Computed values

| Crystal | Symmetry | System | Theory | Remark | Ionization potential (IP) [eV] |
|---|---|---|---|---|---|
| wolframite-type MgMoO4 | P2/c | (110) surface, 3.6 Å film | PBEsol | - | 6.96 |
| Hg3STe2 | Cmc21, No. 36 | (010)-oriented surface, 3.8 Å film | r2SCAN | - | 5.34 |
| BeZn2SeTe2 | P3m1 | (11-20) surface, 4.1 Å film | HISS | - | 6.51 |
| molybdenum nitride trichloride | P-1, No. 2 | atomically thin sheet, 1 layer | vdW-DF2 | - | 7.85 |
| GeAsSe | C2/m, No. 12 | atomically thin sheet, 3 layers | r2SCAN+D3(BJ) | - | 4.95 |
| ZrTeSe4 | C2/m, No. 12 | atomically thin sheet, 1 layer | rev-vdW-DF2 | - | 5.78 |
| monazite-type lead selenate | - | (001)-oriented surface, 10.5 Å film | r2SCAN | - | 7.85 |
| Li4CuNBr2 | Immm, No. 71 | (100)-oriented surface, 9.1 Å film | HSE06 | - | 3.67 |
| Rb2TeO2F4 | - | (110) film, about 10 Å thick ({10-10} on the underlying hexagonal axes) | r2SCAN | - | 5.98 |
| wolframite-type gallium tantalate | P2/c, No. 13 | (010)-oriented surface, 5.6 Å film | r2SCAN+rVV10 | doubtful: the cells may differ in a second way, such as a distortion that only some of them made, so their differences needn't come from the stated change | 7.80 |
| Li2TiN2 | P-3m1, No. 164 | (11-20)-oriented surface, 6.1 Å film | LDA | - | 4.08 |
| NbWO4 | I41md, No. 109 | (110)-oriented surface, 9.8 Å film | HISS | - | 5.33 |
| Cd5S2Te3 | Imm2 | (100) surface, 4.4 Å film | HSE06 | - | 6.16 |
| WMoS3Te | Pm, No. 6 | atomically thin sheet, 2 layers | rev-vdW-DF2 | - | 6.01 |
| BaSr2Sc2O6 | I4/mmm | (101) surface, 8.0 Å film | r2SCAN | - | 4.60 |
| In3GaSe2S2 | Pm, No. 6 | atomically thin sheet, 1 layer | HSE06@PBE | doubtful | 6.63 |
| Na2ZnPH | P21/m | (100) surface, 17.9 Å film | TASK | - | 1.81 |
| MgZn4S3Te2 | R3m | (11-20) surface, 6.0 Å film | HSE03 | - | 6.10 |
| Cs2ZrCl4Br2 | C2/m | (001) surface, 12.2 Å film | TM | - | 6.52 |
| LiSnBr3 | P21/m, No. 11 | (010)-oriented surface, 4.3 Å film | PBEsol | - | 6.18 |
| CaSn2Te3 | Immm, No. 71 | (100)-oriented surface, 11.2 Å film | HSE03 | - | 4.21 |
| GeSi4 | I41/amd, No. 141 | (101)-oriented surface, 11.5 Å film, hydrogen-capped | MS-B86bl | - | 4.70 |
| RbNaTeBr6 | P312, No. 149 | (11-20)-oriented surface, 14.7 Å film | HSE06 | - | 6.71 |
| LaPtI | P-3m1 | sheet, 2 layers | vdW-DF-cx | - | 4.96 |
| TaVMo2O11 | R3m | sheet, 2 layers | r2SCAN+rVV10 | doubtful | 9.11 |
| CsHIF7 | P-1, No. 2 | (010)-oriented surface, 15.5 Å film | HSE06 | - | 9.12 |
| CdO | P63/mmc | (0001) surface, 4.7 Å film | PBEsol | - | 5.47 |
| lanthanum fluorosulfide | P-6m2, No. 187 | (11-20)-oriented surface, 8.2 Å film | HSE06 | - | 5.94 |
| Na3LiWO5 | P-1, No. 2 | (100)-oriented surface, 10.4 Å film | PBEsol | - | 3.34 |
| CdZn3O4 | I-42m, No. 121 | (100)-oriented surface, 9.4 Å film | r2SCAN | - | 6.52 |
| KZnP | P63/mmc, No. 194 | (11-20)-oriented surface, 4.0 Å film | r2SCAN+rVV10 | - | 3.33 |
| nickel molybdate | Cmcm, No. 63 | (110)-oriented surface, 4.7 Å film | PBEsol | - | 6.41 |